DFT results

N1 Ni1 Si1 Y1 [P4/nmm, No. 129] was studied in PBEsol, where its elastic constant C33 equals 336.0 GPa, its elastic constant C44 equals 102.1 GPa, its Poisson's ratio (Hill average) equals 0.287, its longitudinal speed of sound in a polycrystal equals 6.791 km/s, its transverse speed of sound in a polycrystal equals 3.712 km/s and its elastic Debye temperature equals 520.2 K.

Within PBEsol, Ba2 Hg1 Ni1 [R3m, No. 160] is found to have a density of states within about 0.2 eV of the Fermi level of 0.871 states/eV per atom, a mean Fermi velocity of 3.049 10⁵ m/s, a shear modulus (Hill average) of 4.10 GPa, a Young's modulus (Hill average) of 11.44 GPa, an elastic constant C11 of 35.96 GPa and an elastic constant C12 of 30.53 GPa.